Hᵢ in ZrSi₂ (zirconium disilicide) [Cmcm] (other low-energy H position, 1 Si + 2 Zr coordination, distance to nearest ideal Si site 1.47 Å) was studied in r2SCAN meta-GGA, where its vibrational energy ħω of H in the fixed host (lowest of three modes) equals 63 meV, its vibrational energy ħω of H in the fixed host (middle of three modes) equals 165 meV and its vibrational energy ħω of H in the fixed host (highest of three modes) equals 167 meV.
One hydrogen atom captured by a single vacancy in Ta (tantalum) [Im3̄m] (H at a site neighboring 5 Ta) was studied in r2SCAN meta-GGA, where its vibrational energy ħω of H in the fixed host (lowest of three modes) equals 61 meV, its vibrational energy ħω of H in the fixed host (middle of three modes) equals 61 meV and its vibrational energy ħω of H in the fixed host (highest of three modes) equals 175 meV.
The V_Ru–H complex in RuSi (ruthenium monosilicide) [Pm3̄m] (H adjacent to 1 Ru and 4 Si) was studied in r2SCAN meta-GGA, where its vibrational energy ħω of H in the fixed host (lowest of three modes) equals 82 meV, its vibrational energy ħω of H in the fixed host (middle of three modes) equals 82 meV and its vibrational energy ħω of H in the fixed host (highest of three modes) equals 230 meV.
H trapped at a vacancy in Mo [Im-3m] (H next to 5 Mo) was studied in r2SCAN meta-GGA, where its vibrational energy ħω of H in the fixed host (lowest of three modes) equals 37 meV, its vibrational energy ħω of H in the fixed host (middle of three modes) equals 37 meV and its vibrational energy ħω of H in the fixed host (highest of three modes) equals 170 meV.
Within r2SCAN meta-GGA, H migration by the interstitial mechanism in V2AlC [P63/mmc] (at the highest saddle for diffusion in three dimensions, H next to 1 C) is found to have a vibrational energy ħω of H in the fixed host (lower of two modes across the path) of 244 meV and a vibrational energy ħω of H in the fixed host (higher of two modes across the path) of 288 meV.
Hydrogen diffusing interstitially in RuAl (ruthenium aluminide) [Pm3̄m] (at the highest-energy saddle point for 3D diffusion, H coordinated by 3 Ru and 2 Al) was studied in r2SCAN meta-GGA, where its vibrational energy ħω of H in the fixed host (lower of two modes across the path) equals 168 meV and its vibrational energy ħω of H in the fixed host (higher of two modes across the path) equals 203 meV.
Within r2SCAN meta-GGA, hydrogen diffusing interstitially in TaN (tantalum nitride) [P6̄m2] (at the highest-energy transition state for diffusion along [001], H coordinated by 1 N) is found to have a vibrational energy ħω of H in the fixed host (lower of two modes across the path) of 139 meV and a vibrational energy ħω of H in the fixed host (higher of two modes across the path) of 261 meV.
Within r2SCAN meta-GGA, H migration by the interstitial mechanism in RhAl [Pm-3m] (at the highest saddle for diffusion in three dimensions, H next to 3 Rh and 2 Al) is found to have a vibrational energy ħω of H in the fixed host (lower of two modes across the path) of 181 meV and a vibrational energy ħω of H in the fixed host (higher of two modes across the path) of 200 meV.